DFT results

Formula, Space group, Theory, Result
sulvanite copper tantalum telluride, -, "PBE, of the electrons alone", real part of the refractive index 3.002; optical anisotropy Δn 0.000
Ti2PoO6, P-31m, "r²SCAN, of the electrons alone, at long wavelengths", real part of the refractive index 2.663; optical anisotropy Δn 0.060
Li4BN2(N3), C2/m, r2SCAN meta-GGA, computed band gap 2.54 eV
KBi(IO3)4, Cc, r2SCAN meta-GGA, optical permittivity ε_opt 4.20
Cs2Zr3Se6, Cm, r²SCAN+rVV10, magnetic moment 0.00 μB/atom
HfBi2, I4/mcm, r2SCAN meta-GGA, mean atomic volume 26.3 Å3/atom
ScNbC2, R-3m, DFT (PBEsol), ρ(300 K) 20.4 μΩ cm
CuMgF5, C2/c, "r²SCAN with independent particles and HSE06's gap, at 589 nm", birefringence Δn at 589 nm for a photon energy below the direct gap 0.487; index of refraction at λ = 589 nm (if hν is below the direct bandgap) 1.75